First-principles data

Task: estimate the r²SCAN+rVV10 with HSE06 band edges result for hexagonal BN(0001) covered by matlockite-type PbBrF(001) (remark: this method missed its lab check).
Answer: CBM of PbBrF relative to BN -3.15 eV

Task: estimate the r²SCAN+rVV10 with HSE06 band edges result for monoclinic ScNbO₄(110) covered by cubic PbS(110) (remark: this method missed its lab check).
Answer: CBM of PbS relative to ScNbO₄ -1.38 eV

Q: What does r²SCAN+rVV10 with HSE06 band edges give for P63/mmc WS2(0001) on R-3m GeSb2Te4(0001) (remark: this method missed its lab check)?
A: The CBM of WS₂ relative to GeSb₂Te₄ is 0.49 eV.

Task: estimate the r²SCAN+rVV10 with HSE06 band edges result for anosovite-type Ta₃N₅(110) covered by orthorhombic Bi₂GeO₅(100) (remark: this method missed its lab check).
Answer: CBM of Bi₂GeO₅ relative to Ta₃N₅ -0.42 eV

Task: estimate the r²SCAN+rVV10 with HSE06 band edges result for P21/c Bi2O3(11-1) on P-3m1 MgBr2(0001) (remark: this method missed its lab check).
Answer: CBM of Bi₂O₃ relative to MgBr₂ -0.28 eV

Q: What does r²SCAN+rVV10 with HSE06 band edges give for orthorhombic Bi₂O₂S(021) covered by chalcopyrite AgAlTe₂(110) (remark: this method missed its lab check)?
A: The CBM of AgAlTe₂ relative to Bi₂O₂S is 1.70 eV.

Q: What does r²SCAN+rVV10 with HSE06 band edges give for pyroxene-type BiGaO₃(001) covered by cubic SiGe(110) (remark: this method missed its lab check)?
A: The CBM of SiGe relative to BiGaO₃ is 0.22 eV.

Q: What does r²SCAN+rVV10 with HSE06 band edges give for tetragonal AlInP₂(100) [zincblende (110)] covered by α-NaFeO2-type KBiS₂(101̄4) (remark: this method missed its lab check)?
A: The CBM of KBiS₂ relative to AlInP₂ is -1.41 eV.

Q: What does r²SCAN+rVV10 with HSE06 band edges give for rhombohedral SrUO₄(011̄2) covered by tetragonal Bi₂O₂Se(101) (remark: this method missed its lab check)?
A: The CBM of Bi₂O₂Se relative to SrUO₄ is -0.28 eV.

Task: estimate the r²SCAN+rVV10 with HSE06 band edges result for Pna21 BiInO3(100) on Amm2 BaTiO3(010).
Answer: CBM of BiInO₃ relative to BaTiO₃ 0.50 eV

Q: What does r²SCAN+rVV10 with HSE06 band edges give for monoclinic BiS₂(101̄) covered by tetragonal InGaAs₂(001) [zincblende (100)] (remark: this method missed its lab check)?
A: The CBM of InGaAs₂ relative to BiS₂ is 0.10 eV.

Q: What does r²SCAN+rVV10 with HSE06 band edges give for cubic PbSe(111) covered by orthorhombic Al₂TiO₅(011) (remark: this method missed its lab check)?
A: The CBM of Al₂TiO₅ relative to PbSe is 1.03 eV.

Task: estimate the r²SCAN+rVV10 with HSE06 band edges result for cubic GaP(110) covered by tetragonal BiOI(001) (remark: this method missed its lab check).
Answer: CBM of BiOI relative to GaP -1.46 eV

Q: What does r²SCAN+rVV10 with HSE06 band edges give for Fdd2 Ba3P4(110) on Pbca PdSe2(001)?
A: The CBM of Ba₃P₄ relative to PdSe₂ is 0.46 eV.

Q: What does r²SCAN+rVV10 with HSE06 band edges give for cubic PbSe(100) covered by tetragonal BPO₄(100) (remark: this method missed its lab check)?
A: The CBM of BPO₄ relative to PbSe is 2.14 eV.

Task: estimate the r²SCAN+rVV10 with HSE06 band edges result for cubic Ca₃BiN(110) covered by orthorhombic SnS(100) (remark: this method missed its lab check).
Answer: CBM of SnS relative to Ca₃BiN -0.53 eV

Task: estimate the r²SCAN+rVV10 with HSE06 band edges result for tetragonal BiOF(001) covered by orthorhombic Na₃AgO₂(001) (remark: this method missed its lab check).
Answer: CBM of Na₃AgO₂ relative to BiOF 2.20 eV

Task: estimate the r²SCAN+rVV10 with HSE06 band edges result for tetragonal Bi₂O₂Se(103) covered by cubic NaBr(110) (remark: this method missed its lab check).
Answer: CBM of NaBr relative to Bi₂O₂Se 3.21 eV

Task: estimate the r²SCAN+rVV10 with HSE06 band edges result for Fd-3m ZnGa2O4(100) on Fm-3m AgCl(100) (remark: this method missed its lab check).
Answer: CBM of ZnGa₂O₄ relative to AgCl 0.41 eV

Q: What does r²SCAN+rVV10 with HSE06 band edges give for I23 Bi12GeO20(100) on Cmcm Ca3VN3(100)?
A: The CBM of Bi₁₂GeO₂₀ relative to Ca₃VN₃ is -0.86 eV.

Q: What does r²SCAN+rVV10 with HSE06 band edges give for R-3m GeSb2Te4(0001) on I41/a CaZnF4(001) (remark: this method missed its lab check)?
A: The CBM of GeSb₂Te₄ relative to CaZnF₄ is -2.02 eV.

Task: estimate the r²SCAN+rVV10 with HSE06 band edges result for cubic PbSe(110) covered by rhombohedral CuInO₂(011̄2) (remark: this method missed its lab check).
Answer: CBM of CuInO₂ relative to PbSe 0.76 eV

Q: What does r²SCAN+rVV10 give for cubic CuBr(100) covered by tetragonal AlInP₂(001) [zincblende (100)], lattice match 2 (remark: this method missed its lab check)?
A: The CBM of AlInP₂ relative to CuBr is 0.05 eV.

Task: estimate the r²SCAN+rVV10 with HSE06 band edges result for rhombohedral Bi₂Te₂Se(0001) covered by rhombohedral YOF(0001) (remark: this method missed its lab check).
Answer: CBM of YOF relative to Bi₂Te₂Se 4.10 eV

Task: estimate the r²SCAN+rVV10 with HSE06 band edges result for Fm-3m PbSe(111) on R-3m NaHoS2(0001) (remark: 4f levels left out; this method missed its lab check).
Answer: CBM of PbSe relative to NaHoS₂ -1.52 eV

Task: estimate the r²SCAN+rVV10 with HSE06 band edges result for rhombohedral GeTe(112̄0) covered by rhombohedral CdCl₂(0001) (remark: this method missed its lab check).
Answer: CBM of CdCl₂ relative to GeTe 0.05 eV

Task: estimate the r²SCAN+rVV10 with HSE06 band edges result for rhombohedral SrUO₄(011̄2) covered by rhombohedral Bi₂GeTe₄(0001) (remark: this method missed its lab check).
Answer: CBM of Bi₂GeTe₄ relative to SrUO₄ -1.51 eV

Q: What does r²SCAN+rVV10 with HSE06 band edges give for sillenite-type Bi₁₂SiO₂₀(110) covered by t-HfO₂(100)?
A: The CBM of HfO₂ relative to Bi₁₂SiO₂₀ is 2.28 eV.

Task: estimate the r²SCAN+rVV10 with HSE06 band edges result for Pbca ZnSb(100) on I4/mmm Sr3Ti2O7(001) (remark: this method missed its lab check).
Answer: CBM of ZnSb relative to Sr₃Ti₂O₇ -0.71 eV

Task: estimate the r²SCAN+rVV10 with HSE06 band edges result for Fd-3m Lu2Sn2O7(110) on Fm-3m PbSe(110) (remark: this method missed its lab check).
Answer: CBM of Lu₂Sn₂O₇ relative to PbSe 1.58 eV

Q: What does r²SCAN+rVV10 with HSE06 band edges give for P4/nmm BiOF(001) on F-43m TaRuSb(110) (remark: this method missed its lab check)?
A: The CBM of BiOF relative to TaRuSb is -0.86 eV.

Task: estimate the r²SCAN+rVV10 with HSE06 band edges result for P4/nmm BiOF(001) on P21 HfZrO4(001) [ferroelectric hafnia (100)] (remark: this method missed its lab check).
Answer: CBM of BiOF relative to HfZrO₄ -1.92 eV